Computed values

According to DFT-PBEsol, atomic sulfur adsorbed on the (111) surface of nickel (Fm-3m, #225) (unreconstructed, with the A step (close-packed, with a square microfacet), on the vicinal (557) surface with terraces 12.0 Å wide, one S per 7.3 Å of step, with S at the step, in an fcc hollow, bonded to 1 Ni of the step's edge and 2 Ni of the terrace) has a S site moment, m(S) of 0.0 μB.